{"compound": "Ru2Al3 intermetallic", "space_group": "I4/mmm", "system": "Ar_i migration, at the highest saddle for diffusion in three dimensions, Ar next to 4 Al and 2 Ru", "method": "DFT (r2SCAN)", "Bader charge of Ar [e]": -0.66, "Bader volume of Ar [Å³]": 14.0}
{"compound": "excess argon atom in a-Ta2N", "system": "in one cell, at the most stable site, with nearby atoms N 2.71, N 2.72, Ta 2.74, N 2.81, Ta 2.82, Ta 2.86, N 2.92, N 2.97, Ta 3.17, Ta 3.30, Ta 3.38, Ta 3.47 Å away", "method": "DFT (r2SCAN)", "remark": "a learned potential made the glass", "Bader charge of Ar [e]": -0.13, "rough partial volume of Ar [Å³]": 25.1, "largest displacement of a host atom (one of N) [Å]": 1.45}